First-principles data

At the HISS level, a hafnium monovacancy in polar orthorhombic hafnium(IV) oxide [No. 29] (total magnetic moment 0 μB for q = 0 and 1 μB for q = -1) (remark: the same atoms are lower as another defect; a lower electronic state was found; the carrier changes its orbital on the way; one vibration describes it poorly; from an extrapolated curve; such barriers missed their lab check, and real ones can be far lower) shows an electron capture barrier E$_{b}$ (classical, CCD, initial charge state q = 0) of 0.01 eV.
According to r2SCAN, a Zn atom (bonded to 5 O at 1.95 to 2.19 Å) in In-Ga-Zn oxide (amorphous, 5:1:3 metal atomic ratio) (no defects, quench #4) (remark: such values missed their lab check; a learned potential made the glass) has a ⁶⁷Zn quadrupole coupling constant (C_Q) of 21.4 MHz and an EFG tensor asymmetry of 0.74.
At the ωB97M-V//ωB97X-D3(BJ) level, the gas-phase dissociative ionization e⁻ + SnCl3(OSiMe3) → SnCl2(OSiMe3)⁺ (rearranged) + Cl + 2 e⁻ (remark: not checked against measurements) shows a thermochemical reaction threshold ΔE(0 K) of 10.33 eV.
At the rev-vdW-DF2 level, the reaction MoH2Cp2* → MoH2(cyclo[CCHCHCHCH])(Cp)* + H* on Si-terminated tetragonal MoSi2(112) precovered with 15.7 Si per nm² (1.65 nm² cell) (remark: this method missed its lab check on clean surfaces' barriers; the barrier may be far too high, as the path may not begin at the reactant's lowest pose; the surface itself rearranges; the layer rearranges into a lower form than its reference; the search may have missed a lower arrangement of the layer; the layer is metastable; the clean surface's value is doubtful; it binds differently on the clean surface) shows a transition-state destabilisation relative to the clean surface, both energies referenced to the gas (positive = less stable) of 0.40 eV.
According to PBEsol (partly with r2SCAN force constants) + T-matrix and Boltzmann transport, Er on C's site in 3C-SiC [F-43m] (charge +3, Er relaxed off the site, like an interstitial beside a vacancy, no free-carrier scattering, 1e20 defects/cm³) (remark: the same calculation in r2SCAN missed its lab check on dopants that give free carriers; from a small supercell, whose images affect the defect strongly) has an average mass-only phonon-defect scattering rate at 2 THz of 3.7 ns⁻¹, an average mass-only phonon-defect scattering rate at 3 THz of 47 ns⁻¹, an average mass-only phonon-defect scattering rate at 4 THz of 630 ns⁻¹, an average mass-only phonon-defect scattering rate at 6 THz of 130 ns⁻¹, an average mass-only phonon-defect scattering rate at 8 THz of 67 ns⁻¹ and an average mass-only phonon-defect scattering rate at 12 THz of 93 ns⁻¹.
According to ωB97M-V without VV10//ωB97X-D3(BJ), gaseous Ru(CO)2(NH3) (name: amminedicarbonylruthenium) (remark: not checked against measurements) has an isotropic static electronic polarizability of 12.9 Å^3.
According to HSE06 + Boltzmann transport with a constant relaxation time, Hf$_{3}$Ir$_{5}$B$_{2}$ [No. 127] (r2SCAN-optimized geometry) (remark: the same calculation in r2SCAN missed its lab check on Hall coefficients for a constant mean free path; a component's sign depends on the scattering that is assumed; so anisotropic that a polycrystal's value can lie far from the mean; numerically unsure, as it hardly conducts in one direction) has a normal Hall coefficient at 295 K (low field along a, negative for n-type conduction) of 2.51 ×10⁻¹⁰ m³/C, a low-field ordinary Hall coefficient R$_{H}$ at 295 K for B ∥ c of -75.2 ×10⁻¹⁰ m³/C and an ordinary Hall effect (OHE) coefficient averaged over orientations at 295 K (weak field, negative for electrons) of -23.4 ×10⁻¹⁰ m³/C.
According to LDA on r2SCAN+rVV10 geometries, the (110) 180° DW in the tetragonal phase of PbTiO$_{3}$ (held at its room-temperature lattice) (remark: not checked against measurements; may not be converged with the cell's length) has an energy barrier for domain-wall motion by one step, per unit area of 80.7 mJ/m².
At the r2SCAN+rVV10 level, the reaction O-H* + Ru(tmm)(CO)3 → O-Ru(CO)3(tmm·H)* (Ru(tmm)(CO)3 = tricarbonyl(trimethylenemethane)ruthenium) at a full inhibitor layer of bis(dimethylamino)dimethylsilane (bound by SiMe2(NMe2)2 + H* → SiC4H12N* + C2H7N; 0.7 per nm²) on methylated a-SiO$_{2}$ slab modeling SiOCH, bearing 2.8 Si-CH$_{3}$ groups and 1.4 OH groups per nm² (in-plane cell area 1.45 nm²) (remark: one patch of a glass that a learned potential made; the slab may have a lower form) shows a d(H–C) of the reacting pair at the TS of 1.50 Å, a d(Ru–O) of the reacting pair at the TS of 2.28 Å, a d(O–H) of the reacting pair at the TS of 1.14 Å and a d(Ru–C) of the reacting pair at the TS of 3.33 Å.
At the r2SCAN-D4/SMD//B3LYP-D4 level, the aqueous cleavage of the Ge-O bond of Ge(OH)3-OSi(OH)3 (a cluster model of SiGe's oxide) by OH⁻ (3 further explicit waters, etchant at 1 mol/L, associative path) (remark: this method missed its lab check) shows a Gibbs energy change ΔG for forming the prereaction complex from the separated reactants at 25 °C of -36.8 kJ mol⁻¹, a Gibbs free energy of the first transition state (Ge-O bond formation and H transfer) relative to the separated reactants at 25 °C of -25.5 kJ mol⁻¹, a Gibbs energy of the addition intermediate at 25 °C measured from the isolated reactants of -41.5 kJ mol⁻¹, a Gibbs energy at 25 °C of the second transition state, where the germanium–oxygen bond breaks, referenced to infinitely separated reactants of -13.7 kJ mol⁻¹ and a Gibbs energy ΔG of the post-reactive complex relative to the reactants at infinite separation (25 °C) of -28.0 kJ mol⁻¹.
At the HSE06 level, a carbon-on-aluminum substitution in wurtzite aluminium nitride (charge 0, spin 1/2, about Cs symmetry, nucleus: N with 1 C at 1.49 Å and 3 Al at 1.94 to 2.00 Å, 1.49 Å from the atom with the most spin, mean of 2 alike) shows a ¹⁴N Fermi contact hyperfine constant of -2.63 MHz, a nitrogen-14 anisotropic hyperfine parameter (A∥ − a)/2 of 2.82 MHz, a C$_{Q}$(¹⁴N) of 3.30 MHz, an asymmetry parameter of the electric-field-gradient (EFG) tensor of 0.14, a ∫(ρ↑ − ρ↓) dV over the atom's Voronoi cell of 0.045 electrons and a N$_{s}$↑ − N$_{s}$↓ in the atom's PAW sphere of -0.001 electrons.
According to r2SCAN, oxygen vacancy in amorphous mixed In–Zn oxide, metal ratio In:Zn = 1:5 (remark: a learned potential made the glass; probably too shallow; leaves out levels buried in the valence band; some of its traps are shallow in r2SCAN, and may ionise in a larger cell) has a site-to-site standard deviation of the filled Kohn-Sham defect level, q = 0 of 0.27 eV.